Calculated properties

Task: estimate the r2SCAN molecular dynamics result for the recoil ejection of GeHCl2 from the surface of HCl/Ge(100) at a coverage of 6.3 HCl per nm² (starting from the clean p(2×2) buckled-dimer surface) (kick along the outward normal to the group GeHCl2 as a whole, which has 1 Ge-Ge bond to the surface and whose Ge lies 1.80 Å below the highest atom, 1.28 nm² cell at 0 K, one trajectory after a recoil of 3.146 eV).
Answer: upward displacement of the GeHCl$_{2}$ after 27.19 fs 0.540 Å, upward displacement of the GeHCl$_{2}$ after 55.79 fs 1.03 Å, upward displacement of the GeHCl$_{2}$ after 90.99 fs 1.53 Å, upward displacement of the GeHCl$_{2}$ after 139.39 fs 2.01 Å and upward displacement of the GeHCl$_{2}$ after 229.59 fs 2.50 Å